With MACE-MPA-0 (machine-learned potential), we obtain for the lanthanum yttrium aluminum oxide LaYAl2O6 (P4/mmm) (remark: without LO-TO splitting) a highest optical phonon frequency at Γ of 738 1/cm.
With GLLB-SC, we obtain for ordered MoS1.75Se0.25 (P3m1) (under an applied pressure of 2 GPa) an effective mass of electrons of 0.60 m_e.